## cubic magnesium sulfide (100)/hexagonal cadmium sulfide (10-10) junction
r2SCAN+rVV10 results
work of separation: 0.584 J/m²
shortest distance across: 2.52 Å
interface dipole: -0.891 eV

## Fm-3m TmN(100) on R-3c Al2O3(0001)
r2SCAN+rVV10 with HSE06 band edges results
remark: 4f levels left out
valence offset (film less substrate): 3.80 eV
conduction offset (film less substrate): -3.46 eV

## orthorhombic potassium peroxide (111)/cubic indium phosphide (111)B
r2SCAN+rVV10 with HSE06 band edges results
valence offset (film less substrate): -0.369 eV
conduction offset (film less substrate): 2.49 eV

## gallium nitride covered by a-Al0.5Si0.5O1.5N0.17
r2SCAN with hybrid band edges results
remark: a learned potential made the glass; this method failed a lab check: barrier for electrons
electron barrier: 3.26 eV

## body-centered tetragonal indium(110)/orthorhombic dicobalt silicide (100) junction, coincidence cell 3
r2SCAN+rVV10 results
work of separation: 2.98 J/m²
shortest distance across: 2.51 Å
contact potential: 0.00222 eV

## I4/mcm W5Si3(100) on Fddd TiSi2(111)
r2SCAN+rVV10 results
work of separation: 3.00 J/m²
shortest distance across: 2.36 Å
contact potential: -0.0882 eV

## bcc molybdenum(110)/tetragonal Ti5Se4(110) junction
r2SCAN+rVV10 results
work of separation: 2.28 J/m²
shortest distance across: 2.51 Å
contact potential: 0.988 eV

## fcc aluminum(111)/rhombohedral RbLaS2(0001) junction
r2SCAN+rVV10 results
remark: this method failed a lab check: work of separation
work of separation: 0.205 J/m²